First-principles data

crystal & space group & method & result \\
\hline
CeBiSe2F2 & R-3m & r2SCAN meta-GGA & electron DOS mass mde 0.82 m₀; effective density of states at the conduction band edge at room temperature 1.9e+19 cm⁻³; energy offset of the next same-spin conduction band 0.12 eV; spin splitting between the conduction band edges 0.00 eV; hole density-of-states effective mass 28 m₀; effective density of states for holes at room temperature 3.6e+21 cm⁻³ \\
Y2ZrSe5 (yttrium zirconium selenide) & Pnma & r2SCAN meta-GGA & electron DOS mass mde 0.95 m₀; effective density of states at the conduction band edge at room temperature 2.3e+19 cm⁻³; energy separation between the two lowest conduction bands 0.17 eV; valence-band hole effective mass 0.62 m₀; hole density-of-states effective mass 0.60 m₀; effective density of states for holes at room temperature 1.2e+19 cm⁻³ \\